Calculations on the removal of one surface atom as WCl(g) on Cl-covered W(110) at a coverage of 10.6 Cl atoms/nm², starting from the clean surface (periodic surface cell, 0.85 nm² in area) with rev-vdW-DF2//r2SCAN+rVV10 (remark: not checked against measurements; an upper bound) yield an E_removal (easiest site found, any ligands from the surface) of 8.69 eV.
With BEEF-vdW on rescaled rev-vdW-DF2 geometries, we obtain for Al in place of one Si atom in the top plane of the Si-terminated tetragonal WSi2(112) surface (remark: the same calculation in rev-vdW-DF2 missed its lab check on pure metals) a ΔE_sub (Al from Al(s), Si to Si(s)) of -0.31 eV and a segregation energy relative to the equivalent site 4.4 Å below the surface (negative if this site is favored) of -0.49 eV.
Calculations on a surface O atom (bonded to 2 Ga, and to Zr of the adsorbate; 0.2 Å below the adsorbate-free surface's top heavy atom) beside intact adsorbed ZrCp(NMe2)3 on clean surface of InGaZnO4 in the amorphous phase (at a coverage of 0.86/nm²) with HSE06 ΔSCF on r2SCAN+rVV10 geometries (remark: its lab check passed, but had no case like this; one small patch, and a learned potential made the glass; at best metastable, as a reacted form is lower) yield an O 1s binding energy (referenced to the vacuum level of the adsorbate-free surface, calibrated to one measured line) of 535.88 eV and an O 1s chemical shift referenced to the substrate's own O 1s line of -0.16 eV.
Calculations on the Si vacancy on Si/Ta-terminated CuAl2-type Ta2Si(110) (ideal cut, lowest-energy termination) with DFT (r2SCAN) (remark: not checked against measurements; its lowest form is Ta vacancy plus Ta on Si's site; this ideal face wouldn't be stable in equilibrium) yield a ΔEf^eff vs. stoichiometric bulk at 300 °C of 1.44 eV.
Calculations on an inhibitor layer of CF3C2H4SH (bound by CF3C2H4SH + OH* → C3H4SF3* + H2O) on a-Al2O3 (7.2 OH/nm²) (1.11 nm² of surface per supercell) with optB88-vdW//r2SCAN+rVV10 (remark: r2SCAN+rVV10 missed its lab check on layers' densities and losses; one patch of a glass that a learned potential made; the full layer is unfavourable at 200 °C and 100 Pa; the slab has a lower form) yield a saturation coverage θ_sat (filled until no sites remain or further molecules gain over 0.5 eV less than the first) of 3.6 molecules per nm².
With HSE06 on r2SCAN geometries, we obtain for an O atom (bonded to 1 In and 2 Ga at 1.81 to 2.13 Å) in amorphous In-Ga-Zn oxide (In:Ga:Zn = 2:3:1) (defect-free, quenched sample 1) (remark: such values missed their lab check; a learned potential made the glass) a ¹⁷O quadrupolar coupling constant C_Q of 5.47 MHz.
With r2SCAN+rVV10, we obtain for monoclinic (P21/c) ZrO2 with Al on 12.5% of the cation sites and Mo on 6.25% of the cation sites (stress-free, one quasi-random Zr26Al4Mo2O64 cell) (remark: the monoclinic phase is strongly distorted) an effective coordination number of oxygen of 3.0 and an average bond length of O of 2.069 angstrom.
Calculations on CO adsorbed on Si0.5Ge0.5(100), with OH on each dimer's Si and H on its Ge, on alternate sides of the row (coverage 0.82 per nm², intact) with r2SCAN+rVV10 (remark: one random arrangement of the alloy; at best metastable, as a reacted form is lower in r2SCAN+rVV10) yield a closest-contact distance between adsorbate C and surface H atoms not bonded to each other of 2.15 angstrom and a largest change in C-O bond length on adsorption of -0.002 angstrom.
Calculations on an In atom (bonded to 5 O; 3.39 Å from the defect) at an O vacancy holding one H (charge +1; as H on metal; the missing O was bonded to 2 In and 2 Ga; nearest metals Ga at 2.1 Å, In at 2.2 Å, In at 2.2 Å, Ga at 2.4 Å and In at 3.5 Å) in amorphous mixed oxide of indium, gallium and zinc in the atomic proportions 3:2:1 with DFT (r2SCAN) (remark: such values missed their lab check, which had only other elements; a learned potential made the glass) yield a QCC C_Q for In-115 of 134 MHz and an asymmetry ηQ of the quadrupole coupling tensor of 0.88.
With a collision-limit estimate on CCSD(T)//PBE0-D3(BJ), we obtain for the gas-phase reaction AgCl(vtms) → AgCl + SiMe3(vinyl) (vtms: vinyltrimethylsilane) (remark: not checked against measurements) a maximum possible log10 k∞ at 200 °C, k∞ in s⁻¹ of 3.2, a maximum possible log10 k∞ at 300 °C, k∞ in s⁻¹ of 5.8 and a maximum possible log10 k∞ at 400 °C, k∞ in s⁻¹ of 7.6.
Calculations on an H that isn't a hydroxyl's at an O vacancy holding one H (charge 0; with one electron trapped on metals) in amorphous mixed oxide of indium, gallium and zinc in the atomic proportions 2:1:2 with LAK on r2SCAN geometries (remark: not checked against measurements; a learned potential made the glass; such forms are almost never the stable ones; most sites may ionize in a larger cell) yield an isotropic part of the hydrogen-1 hyperfine tensor averaged over 5 sites of 59 MHz, a minimum isotropic ¹H HFCC across 5 sites of -4 MHz, a ¹H Fermi contact hyperfine coupling (highest of 5 sites) of 106 MHz and a 1σ scatter of the ¹H Fermi contact coupling over 5 sites of 46 MHz.
With ωB97M-V/SMD//B3LYP-D4 with no outer waters, we obtain for the aqueous [In(C2HO4)(H2O)6]²⁺ ion (pentagonal bipyramidal, singlet, ligand bound by 1 carboxyl O, protonated at carboxyl O; ligand, in any protonation state: oxalate) a partial charge on In from IAO population analysis of 1.67 e, an intrinsic atomic orbital charge on the oxalate ligand of -0.64 e, an IAO charge per coordinated H2O (avg.) of 0.16 e and an IAO partial charge of the most positively charged hydrogen atom of 0.447 e.
With DFT (PBEsol), we obtain for Mg-Ta codoped zincblende AlN with 25% and 12.5% of the cations replaced, respectively (fully relaxed Al30Mg12Ta6N48 supercell, one special quasi-random structure) (remark: not checked against measurements) a lattice constant a of 4.514 angstrom.
With hybrid DFT (HSE06), we obtain for a Rh dopant on a Ga site (Rh_{Ga}) in CuAu-I AlGaAs2 (alloy with ordered site occupancies) a 300 K emission peak width (FWHM) for capture of a CBM electron by the 0 charge state of 0.23 eV.
Calculations on a hydroxyl's H at interstitial H (charge -1; with two electrons trapped on metals) in amorphous In-Ga-Zn oxide (In:Ga:Zn = 2:2:1) with HSE06 on r2SCAN geometries (remark: such values missed their lab check, which had only other elements; a learned potential made the glass; some sites may ionize in a larger cell; some sites aren't minima in HSE06; some sites include a lasting rearrangement of the glass; most sites are probably less stable than at charge +1) yield an avg. absolute ²H QCC (C_Q, 5 sites, attached O bonded to 2 In + 1 Zn) of 0.235 MHz, a size of the quadrupole coupling C_Q of ²H (mean over the 6 sites where its O is bonded to 3 In) of 0.219 MHz, an avg. absolute ²H QCC (C_Q, 4 sites, attached O bonded to 1 In + 1 Ga) of 0.250 MHz and a size of the quadrupole coupling C_Q of ²H (mean over the 4 sites where its O is bonded to 1 In, 1 Ga and 1 Zn) of 0.256 MHz.
Calculations on nitrogen adatom on nitrogen-precovered ruthenium (0001) (5.9 × 10¹⁴ preadsorbed atoms/cm²) (slab area 1.02 × 10⁻¹⁴ cm² per cell) with optB88-vdW//rev-vdW-DF2 (remark: the same calculation in rev-vdW-DF2 missed its lab check on clean surfaces) yield an energy of formation from NH3(g) and H2(g) of 0.70 eV and a shift in adsorption energy vs. the clean surface (positive if weaker) of 1.07 eV.
Calculations on the attack of the F⁻ ion on Si(SiH3)3–Cl (a cluster mimicking halogen-etched silicon) with Si–Cl bond cleavage under aqueous conditions (2 extra explicit H2O, [etchant] = 1 M, associative pathway) with r2SCAN-D4/SMD//B3LYP-D4 (remark: this method missed its lab check; no saddle was found, so a constrained structure stands in for it; in ωB97M-V/SMD it lies below a neighboring minimum, so is no barrier from that side) yield a free energy of the Si–F bond-forming transition state TS1 relative to the isolated reactants at 25 °C of 23.6 kJ mol⁻¹.
With PBE0-D3(BJ)//ωB97X-D3(BJ), we obtain for the gas-phase dissociative electron attachment e⁻ + HfMe2 → HfMe + CH3⁻ (remark: not checked against measurements; the spin-orbit correction may lower a closed shell slightly too much) a reaction threshold energy from thermochemistry at 0 K of 3.14 eV.
Calculations on the surface step Ir(CH2CHCH2)2* + O* → Ir(CH2CHCH2)(CH2CHCH)* + OH* on the (211) face of iridium with harmonic transition-state theory on optB88-vdW//rev-vdW-DF2 (remark: the same calculation in rev-vdW-DF2 missed its lab check on barriers) yield a log10 of the site-normalized forward rate constant in s⁻¹ at unit coverages, 200 °C of -2.7, a log10 of the site-normalized forward rate constant in s⁻¹ at unit coverages, 300 °C of -0.1, a log10 of the site-normalized forward rate constant in s⁻¹ at unit coverages, 400 °C of 1.8 and a common logarithm of the rate constant of the back reaction in s⁻¹ per site, at 300 °C and unit coverages of -0.1.
With PBEsol + Landauer transport, we obtain for the Σ9 (114)[1-10] symmetric tilt grain boundary in L12 Al3Sc (remark: the same calculation in r2SCAN missed its lab check on pure metals' clean boundaries) a specific resistance of 1.66 fΩ m², an average reflection probability R of 49.0 % and a Landauer conductance per unit area of 0.2957 ×10¹⁵ S/m².
With LAK on r2SCAN geometries, we obtain for an O atom (bonded to 1 Ga and 2 Zn; 3.00 Å from the defect) at an O vacancy holding two H (charge 0; as two H on metals; the missing O was bonded to 2 In and 1 Ga; nearest metals In at 1.8 Å, Ga at 1.8 Å, In at 2.3 Å, Ga at 3.1 Å and Ga at 3.2 Å) in amorphous mixed oxide of indium, gallium and zinc in the atomic proportions 1:3:2 (remark: such values missed their lab check; a learned potential made the glass) a ¹⁷O quadrupolar coupling constant C_Q of 4.25 MHz.
Calculations on an M-phase (P21/c) ZrO2 (-101) film with 16 layers of metal ions and vacuum on both sides (bare surfaces) with r2SCAN+rVV10 (remark: not checked against measurements; the k-mesh can miss a band edge) yield a mean ionization potential (IP) of the top and bottom surfaces of 6.58 eV, an electron affinity referenced to the mean vacuum level of the two surfaces of 2.39 eV and a calculated VBM–CBM gap (counting any surface states) of 4.19 eV.
With r2SCAN-D4//ωB97X-D3(BJ), we obtain for the gas-phase reaction HfCp2Cl2 + HOSiH2OSiH2OH → Hf(OSiH2OSiH2OH)CpCl2 + CpH (path: direct proton transfer from the second OH; second reactant: a molecular model of a pair of neighbouring silanols; surface modeled: silica) (remark: not checked against measurements; part of the path wasn't followed, so the barrier may be higher; a far lower saddle may exist) an enthalpy change at 298 K from the separated reactants to the singlet activated complex of step 2 of 2 of 8.6 kJ mol⁻¹.
Calculations on CH3CHCH2(a) → CH3CHCH(a) + H(a) on the Si-terminated (110) face of Mo3Si with harmonic transition-state theory on RPBE//rev-vdW-DF2 yield a log₁₀ of the forward rate constant kf (s⁻¹) at 200 °C of 6.1, a log₁₀ of the forward rate constant kf (s⁻¹) at 300 °C of 7.3, a log₁₀ of the forward rate constant kf (s⁻¹) at 400 °C of 8.1, a common logarithm of the rate constant of the back reaction in s⁻¹ per site, at 300 °C and unit coverages of 8.1 and a log10 of the reactive uptake coefficient per gas-surface collision at T = 300 °C of -11.4.